HSE06 run on monoclinic HfO2 (space group P2_1/c), Mn dopant on a Hf site (Mn(Hf)), charge -1, spin 2, about C1 symmetry, nucleus: Hf with 7 O at 2.04 to 2.27 Å, 3.3 Å from the atom with the most spin (remark: hardly checked against measurements for such a metal; the isotropic part lacks core polarization) finished: ¹⁷⁷Hf Fermi contact hyperfine interaction = 2.53 MHz, ¹⁷⁷Hf dipolar HFC A_dip (A∥ = A_iso + 2A_dip) = 0.20 MHz
DD-PBE0 on HSE06 geometries run on ordered Hf0.5Zr0.5O2 (space group Pc), Zr vacancy (V(Zr)), polar orthorhombic phase, Hf and Zr in alternate (001) planes, charge -1, spin 1/2, about C1 symmetry, nucleus: Hf with 7 O at 2.02 to 2.24 Å, 4.57 Å from the atom with the most spin (remark: the state is in doubt; the isotropic part lacks core polarization) finished: ¹⁷⁷Hf Fermi contact hyperfine interaction = 1.18 MHz, ¹⁷⁷Hf dipolar HFC A_dip (A∥ = A_iso + 2A_dip) = 0.53 MHz